1. gaseous WOF4(AsH3)⁺, doublet, cation of: (arsine)tetrafluorooxotungsten: ωB97X-D3(BJ) As–W–O angle 103 °, θ_min(F–W–F) 80 °, max. bond angle F-W-F 151 °, smallest ∠(F–W–O) 103 °, maximum F–W–O valence angle 106 °
2. Ti(CH₃)Cl₃ on the Si/Ti-terminated C54 TiSi₂(131) surface (a < b < c setting): RPBE//rev-vdW-DF2 (remark: the same calculation in rev-vdW-DF2 missed its lab check on binding energies; some starts fell apart, so it may be short-lived) ΔG_ads (harmonic approximation, 200 °C, 10 Pa) -0.01 eV, ΔG_ads (harmonic approximation, 300 °C, 10 Pa) 0.28 eV, ΔG_ads (harmonic approximation, 400 °C, 10 Pa) 0.58 eV
3. gas-phase dissociative ionization e⁻ + CH3CO → CH2=C=O⁺ + H + 2 e⁻, parent molecule: acetyl radical: B2GP-PLYP-D3(BJ)//ωB97X-D3(BJ) (remark: not checked against measurements) thermodynamic threshold energy at 0 K 11.25 eV
4. HfI₄···SiH₃OSiOSiH₃ pre-reactive complex leading to Hf(SiI(OSiH₃)₂)I3 in the gas phase, singlet; second reactant: a molecular model of a twofold Si, which is a silylene; surface modeled: silica: PW6B95-D3(BJ)//ωB97X-D3(BJ) (remark: not checked against measurements) H − H(separated reactants) at 298 K -79.1 kJ mol⁻¹
5. a shorted capacitor of polar (Pca21) ZrO2 (001) between NiAl(110) electrodes, 8 cation planes thick, CsCl-type NiAl strained to fit the film, abrupt single-domain model, polarization counted from cubic fluorite: PBEsol with a finer k-mesh on r²SCAN+rVV10 geometries (remark: the same calculation in HSE06 missed its lab check; the electrode is strained by up to 7.8%; an electrode reconstructed) electron Schottky barrier height with polarization pointing away from the interface 1.22 eV, electron Schottky barrier height with polarization pointing toward the interface 0.86 eV, Schottky barrier for holes Φ_Bp (P away from the contact) 2.64 eV, hole Schottky barrier height with polarization pointing toward the interface 3.01 eV
6. rocksalt-structured ZnO with substitutional Mg at a cation fraction of 41.7%, fully relaxed, single Zn₂₈Mg₂₀O₄₈ SQS: LDA (remark: not checked against measurements) cell length a 4.192 angstrom
7. Ruddlesden-Popper Sr3Ti2O7, (001) film clamped to the lattice of SrMoO3, space group Cmc21, the ideal Ruddlesden-Popper cell's axes a ≤ b: LDA (remark: the same calculation in r2SCAN+rVV10 missed its lab check; functionals give different space groups; the cell is polar, so this may be a frozen ferroelectric's response; r2SCAN+rVV10 missed a lab check of how strain shifts anatase's soft mode) soft-mode frequency (E ∥ a) 82 cm⁻¹, soft phonon frequency for polarization along b 82 cm⁻¹, wavenumber of the soft transverse optical phonon polarised along c 201 cm⁻¹, soft-mode fraction of the ionic dielectric tensor component ε_ion,aa 0.36, fraction of the b-axis ionic permittivity due to the soft mode 0.36, soft-mode fraction of the ionic dielectric tensor component ε_ion,cc 0.26
8. argutite (germanium oxide), Cu_Ge, charge-state-specific ground-state geometry: HSE06 (remark: not checked against measurements) relaxation volume for q = -2, E_F at the VBM 8.5 Å³, ΔV_rel (q = -2, E_F = E_C) -8.5 Å³
9. atomic C on the Ni/Si-terminated NiSi(111) surface, axes b < a < c, 1.3 C atoms/nm², most stable site: rev-vdW-DF2 (remark: this method missed its lab check on pure metals) C adatom binding energy (gas reference: CH₄ − 2 H₂, exothermic negative) 1.97 eV
10. antipolar o-Hf₀.₅Zr₀.₅O₂ (Pbca) with Si substituted at 6.25% of the cation sites, in-plane lattice fixed to the polar phase's (111) plane at +3% biaxial strain, most stable orientation of this phase, one Hf₁₅Zr₁₅Si₂O₆₄ special quasirandom structure: r²SCAN+rVV10 effective coordination number (ECN) of Si 4.3, average first-shell bond length of Si 1.724 angstrom, effective coordination number (ECN) of Hf 6.6, average first-shell bond length of Hf 2.147 angstrom, effective coordination number (ECN) of Zr 6.6, average first-shell bond length of Zr 2.165 angstrom
11. Zr5Pd9P7 (Amm2), r2SCAN structure, axes a < c < b: PBEsol + Boltzmann transport with a constant relaxation time (remark: the same calculation in r2SCAN missed its lab check on Hall coefficients for a constant mean free path; a component's sign depends on the scattering that is assumed) ordinary low-field Hall coefficient R_H for B ∥ a at 295 K (negative for electrons) -3.74 ×10⁻¹⁰ m³/C, normal Hall coefficient at 295 K (low field along b, negative for n-type conduction) -5.89 ×10⁻¹⁰ m³/C, low-field ordinary R_H (295 K, H ∥ c) 52.8 ×10⁻¹⁰ m³/C, low-field ordinary Hall constant at 295 K, averaged over field directions (positive if hole-like) 14.4 ×10⁻¹⁰ m³/C
12. gaseous HfCpF3⁺, doublet, cation of: (cyclopentadienyl)trifluorohafnium: ωB97X-D3(BJ) max. bond angle F-Hf-F 113 °
13. alpha-aluminium oxide, V_Al–Hᵢ pair, charge-state-specific ground-state geometry: HSEsol (remark: the spin is unsure; not checked against measurements) (0/−) level relative to the valence band maximum 1.32 eV, rate of change with pressure of E_T − E_V for the (0/-1) level 1 meV/GPa, ∂(E_CBM − ε(0/-1))/∂P 48 meV/GPa
14. a-HfO₂ slab with 6.7 surface OH per nm², reaction Hf(MeCp)2Me(OMe) → Hf(MeCp)2(OMe)* + Me* (Hf(MeCp)2Me(OMe) = methoxo(methyl)bis(methylcyclopentadienyl)hafnium), surface cell area 1.19 nm²: r²SCAN+rVV10 (remark: not checked against measurements; one patch of a glass that a learned potential made; other bonds change too) reaction energy to the adsorbed products, relative to the separated reactants -0.99 eV
15. SnCl₂Br⁻ formation by electron attachment to gas-phase SnCl₃Br with loss of a neutral chlorine atom: r²SCAN-D4//ωB97X-D3(BJ) (remark: not checked against measurements) thermodynamic threshold energy at 0 K -0.51 eV
16. amorphous InGaZnO4, Ga atom (neighbours O at 1.88, 1.90, 1.95 and 2.01 Å; H at 1.67 Å; nearest metal In at 2.95 Å; 1.67 Å from the defect) at an O vacancy holding two H (charge 0; as two H on metals; the missing O was bonded to 2 In, 1 Ga and 1 Zn; nearest metals Ga at 2.1 Å, In at 2.2 Å, Zn at 2.3 Å, In at 2.5 Å and Zn at 3.2 Å): HSE06 on r²SCAN geometries (remark: such values missed their lab check; a learned potential made the glass; the sign means little, as η is near 1) gallium-71 quadrupolar coupling C_Q 8.6 MHz, electric field gradient asymmetry parameter 0.98
17. amorphous In-Ga-Zn-O (In:Ga:Zn = 2:1:2), O atom (neighbours Ga at 1.85 Å (which has 4 O), Zn at 1.91 Å (4 O), Zn at 2.05 Å (5 O), Zn at 2.08 Å (5 O)), quenched structure 3, no defects: HSE06 ΔSCF on r²SCAN geometries (remark: not checked against measurements; a learned potential made the glass) O 1s BE shift vs. mean O BE of the defect-free film 0.25 eV
18. amorphous In-Ga-Zn oxide (In:Ga:Zn = 1:2:1), In atom (neighbours O at 2.01, 2.18, 2.25, 2.49 and 2.58 Å; H at 1.82 Å; nearest metal In at 3.04 Å; 1.82 Å from the defect) at an O vacancy holding two H (charge 0; as two H on metals; the missing O was bonded to 3 In; nearest metals In at 2.1 Å, In at 2.1 Å, In at 2.1 Å, Ga at 3.2 Å and Zn at 3.7 Å): r²SCAN ΔSCF (remark: not checked against measurements; a learned potential made the glass) In 3d BE shift vs. mean In BE of the defect-free film 0.34 eV
19. gaseous BMe2(NSi2H6), name: (disilylamino)dimethylborane: binary-encounter-Bethe (BEB) theory on Hartree-Fock orbitals with an ωB97M-V threshold (remark: not checked against measurements) total electron-impact ionization cross section Q_ion(70 eV) 17.2 Å², total electron-impact ionization cross section Q_ion(100 eV) 16.5 Å², total electron-impact ionization cross section Q_ion(200 eV) 12.8 Å², total electron-impact ionization cross section Q_ion(500 eV) 7.35 Å², total electron-impact ionization cross section Q_ion(1000 eV) 4.41 Å²
20. sphalerite-type AlN with Ca and Zr occupying 16.7% and 16.7% of the cation sublattice, respectively, fully relaxed, single Al₃₂Ca₈Zr₈N₄₈ SQS: HSE06 on r²SCAN+rVV10 geometries (remark: not checked against measurements) energy above the wurtzite phase 78.2 meV per formula unit
21. amorphous In-Ga-Zn-O (In:Ga:Zn = 2:1:1), O atom (bonded to 3 In and 1 Ga; 3.90 Å from the defect) at interstitial H (charge -1; as a hydroxyl; nearest metals In at 2.6 Å, In at 2.7 Å, Zn at 2.8 Å, Ga at 2.8 Å and Zn at 3.2 Å): LAK on r²SCAN geometries (remark: such values missed their lab check; a learned potential made the glass; it may ionize in a larger cell; metals trap two of the electrons, and in HSE06 such forms are almost never as stable as charge +1) ¹⁷O quadrupole coupling constant (C_Q) 1.68 MHz
22. gas-phase dissociative electron attachment e⁻ + Ir(EtCp)(C2H4)2 → Ir(C2H4)2⁻ + EtCp: PBE0-D3(BJ)//ωB97X-D3(BJ) (remark: not checked against measurements) thermodynamic threshold energy at 0 K 2.99 eV
23. amorphous In-Ga-Zn-O (In:Ga:Zn = 1:1:2), Zn atom (bonded to 5 O at 1.90 to 2.19 Å), quenched structure 4, no defects: r²SCAN (remark: such values missed their lab check; a learned potential made the glass) ⁶⁷Zn C_Q -23.6 MHz, electric field gradient asymmetry parameter 0.37
24. (314̄1) twin boundary in hcp osmium: r²SCAN (remark: not checked against measurements) separation work 5.79 J m-2
25. the reaction Ir(cyclo[CCH2CH2CHCHCH2CH2CH])(Cp)* → Ir(Cp)* + cyclo[CCH2CH2CHCHCH2CH2CH]* on Ir(111): harmonic transition-state theory on RPBE//rev-vdW-DF2 (remark: no saddle was found on the path) log10 k_f(200 °C) in s⁻¹ 1.5, log10 k_f(300 °C) in s⁻¹ 3.8, log10 k_f(400 °C) in s⁻¹ 5.5, lg(k_rev/s⁻¹) at 300 °C, site-normalised, unit coverages 0.0
26. AlCl₃/chlorinated rutile-TiO₂(110) (Cl_t 2.6 nm⁻², Cl_br 2.6 nm⁻²), molecularly adsorbed at 0.87 per nm²: RPA+rSE@PBEsol//r²SCAN+rVV10 (remark: not checked against measurements; depends on the slab's thickness; counts from the monomer, though the vapour can be largely dimers) adsorbate binding energy E_b (more negative = stronger binding) -2.16 eV
27. reaction Ir(CH₂CHCH₂)₂(CH₂CCH₂)* → Ir(CH₂CHCH₂)₂* + CH₂CCH₂* on Si-terminated IrSi(011) (axes b < a < c): harmonic transition-state theory on RPBE//rev-vdW-DF2 (remark: the barrier may be far too high, as the path may not begin at the reactant's lowest pose; no saddle was found on the path) log10 k_f(200 °C) in s⁻¹ 9.1, log10 k_f(300 °C) in s⁻¹ 10.2, log10 k_f(400 °C) in s⁻¹ 10.9, lg(k_rev/s⁻¹) at 300 °C, site-normalised, unit coverages 8.8
28. gaseous 1,2,4,5-C6H2F4, name: 1,2,4,5-tetrafluorobenzene: binary-encounter-Bethe (BEB) theory on Hartree-Fock orbitals with an ωB97M-V threshold maximum total EI cross section 13.1 Å²
29. bare W(110), reaction MoOF4 → MoOF3* + F*, 1.13 nm² cell, gas at 10 Pa: transition-state theory on r²SCAN+rVV10 (remark: this method missed its lab check on sticking probabilities; a lower path may exist; other bonds change too; the adsorbed molecule has a nearly broken bond; with estimated vibrations) log10(r_net / s⁻¹) per site at 150 °C, competing reactions neglected 4.3, log10(r_net / s⁻¹) per site at 250 °C, competing reactions neglected 4.2, log10(r_net / s⁻¹) per site at 350 °C, competing reactions neglected 4.2, log10(r_net / s⁻¹) per site at 450 °C, competing reactions neglected 4.1
30. one F atom replacing one O atom in amorphous In-Ga-Zn oxide (In:Ga:Zn atomic ratio 3:2:1), +1 charge state, F as fluoride coordinated to three In atoms at 2.21, 2.29 and 2.31 Å: r²SCAN (remark: a learned potential made the glass) highest harmonic vibrational frequency of the defect atoms (host fixed) 321 cm⁻¹, Bader charge of that F -0.79 e
31. NbNiP₂ (niobium nickel phosphide) (Pnma), r2SCAN-optimized geometry with lattice parameters b < a < c: HSE06 ballistic-limit conductance per cross-sectional area, current crossing the (001) plane 0.245 ×10¹⁵ S/m², ballistic-limit conductance per cross-sectional area, current crossing the (100) plane 0.301 ×10¹⁵ S/m², ballistic-limit conductance per cross-sectional area, current crossing the (010) plane 0.266 ×10¹⁵ S/m², ballistic-limit conductance per cross-sectional area, current crossing the (110) plane 0.287 ×10¹⁵ S/m², ballistic-limit conductance per cross-sectional area, current crossing the (101) plane 0.305 ×10¹⁵ S/m², ballistic-limit conductance per cross-sectional area, current crossing the (011) plane 0.265 ×10¹⁵ S/m²
32. carbon interstitial impurity at the Σ75 asymmetric boundary in bcc molybdenum ((3 4̄ 0)/(2 1̄1 10), 52.2° misorientation), ML-potential energy ranking 11 of 140 (1 = lowest energy), solute loading 0.67 atoms per nm²: PBEsol (remark: not checked against measurements) energy of segregation from the most favorable bulk Mo site (negative for exothermic segregation) -1.62 eV